DFT results

SevenNet-l3i5 (machine-learned potential) gives BaSiGe (space group P2/m) (1 + 1 superlattice) a VRH shear modulus G of 13.33 GPa, a Young's modulus (Voigt–Reuss–Hill average) of 36.10 GPa, a ν (Hill average) of 0.354, a polycrystalline P-wave velocity of 3.508 km/s, a polycrystalline shear wave velocity of 1.669 km/s and a Debye temperature ΘD from the average sound velocity of 185.1 K.
PBEsol predicts that Pd2NiPtSi2 (space group Pmm2) (3 + 3 superlattice) has a V/N of 13.6 Å³ per atom.
PET-OMat-S (machine-learned potential) gives Ta3FeNi (space group Cmmm) (1 + 1 superlattice) an enthalpy of formation of -0.07 eV/atom.
SCAN predicts that MoWCr2Ni2 (space group Imm2) (1 + 1 superlattice) has a calculated bandgap of 0.00 eV.
rev-vdW-DF2 gives an ultrathin sheet of TaS2 (two layers, parallel, S over a hollow) a DOS within ~0.2 eV of EF of 0.791 states/eV per atom and an adhesion energy between the two layers of 0.371 J/m².
LDA gives NaAlTe2 (space group P-3m1) a reciprocal of the direction-averaged inverse hole effective mass of 0.368 m_0.
MACE-MPA-0 (machine-learned potential) gives Hf2CrCd (space group P4/mmm) a B0 of 87 GPa.
r²SCAN predicts that MnCuCo4Sn2 (space group P4/mmm) (1 + 1 superlattice) (remark: doubtful: it relaxed to a cell whose proportions differ from the given one's by over 8%) has a net magnetic moment μ of 0.99 μ_B/atom.
PET-MAD-S 1.6 (machine-learned potential) predicts that Nb2AgRuIr2Cu2 (space group Pmmm) (1 + 1 superlattice) has an enthalpy of formation of -0.06 eV/atom.
SOGGA gives Ta2Nb5V5 (space group P2/m) (1 + 1 superlattice) a V/N of 15.7 Å³ per atom.
vdW-DF2 predicts that CuAuAgIn (space group P21/m) (2 + 2 superlattice) has a DOS within ~0.4 eV of EF of 0.307 states/eV per atom.
r²SCAN predicts that NbAsP (space group Cm) has an enthalpy of formation of -0.68 eV/atom.